PBEsol+DMFT gives trigonal MoZrSeTe$_3$ (P3m1) (shear strain of +2.25% between the [11$\bar{2}$0] and [0001] directions) a maximum long-time d-shell magnetic moment in the paramagnetic phase of 0.071 μ_B, a max. instantaneous d moment of 1.811 μ_B and a ratio of the quasiparticle effective mass to the band mass of 1.023.
PBEsol+DMFT gives ε-Co (P4$_1$32) ((001) in-plane biaxial strain of -3.6%) a maximum long-time d-shell magnetic moment in the paramagnetic phase of 0.740 μ_B, a max. instantaneous d moment of 1.603 μ_B and a ratio of the quasiparticle effective mass to the band mass of 2.044.
PBEsol+DMFT predicts that tetragonal Mo$_2$FeB$_2$ (P4/mbm) has a maximum long-time d-shell magnetic moment in the paramagnetic phase of 1.490 μ_B and a max. instantaneous d moment of 2.141 μ_B.
PBEsol+DMFT gives rhombohedral Fe$_3$Ni$_2$ (R$\bar{3}$m) a maximum long-time d-shell magnetic moment in the paramagnetic phase of 1.788 μ_B, a max. instantaneous d moment of 2.383 μ_B and a ratio of the quasiparticle effective mass to the band mass of 3.694.
PBEsol+DMFT predicts that orthorhombic MnFe$_2$Pb$_3$ (Cmmm) has a maximum long-time d-shell magnetic moment in the paramagnetic phase of 3.373 μ_B and a max. instantaneous d moment of 3.554 μ_B.
PBEsol+DMFT predicts that LaNiGa3 (I4mm) has a maximum long-time d-shell magnetic moment in the paramagnetic phase of 0.027 μ_B, a max. instantaneous d moment of 0.984 μ_B and a ratio of the quasiparticle effective mass to the band mass of 1.091.
PBEsol+DMFT predicts that monoclinic W$_2$Nb$_2$C$_3$ (C2/m) has a maximum long-time d-shell magnetic moment in the paramagnetic phase of 0.073 μ_B, a max. instantaneous d moment of 1.677 μ_B and a ratio of the quasiparticle effective mass to the band mass of 1.036.
PBEsol+DMFT gives trigonal RbCoO$_6$I (P312) a maximum long-time d-shell magnetic moment in the paramagnetic phase of 0.984 μ_B and a max. instantaneous d moment of 1.545 μ_B.
PBEsol+DMFT predicts that TaNb2C (Cmmm) has a maximum long-time d-shell magnetic moment in the paramagnetic phase of 0.000 μ_B, a max. instantaneous d moment of 1.687 μ_B and a ratio of the quasiparticle effective mass to the band mass of 1.051.
PBEsol+DMFT gives monoclinic Hf$_8$Ni$_4$As$_3$P (Cm) a maximum long-time d-shell magnetic moment in the paramagnetic phase of 0.056 μ_B, a max. instantaneous d moment of 1.053 μ_B and a ratio of the quasiparticle effective mass to the band mass of 1.080.
PBEsol+DMFT gives tetragonal RhPt$_5$ (P4/mmm) a maximum long-time d-shell magnetic moment in the paramagnetic phase of 0.254 μ_B, a max. instantaneous d moment of 1.298 μ_B and a ratio of the quasiparticle effective mass to the band mass of 1.073.
PBEsol+DMFT gives orthorhombic NiBi$_2$O$_6$ (Pnnm) a maximum long-time d-shell magnetic moment in the paramagnetic phase of 0.265 μ_B, a max. instantaneous d moment of 1.253 μ_B and a ratio of the quasiparticle effective mass to the band mass of 1.263.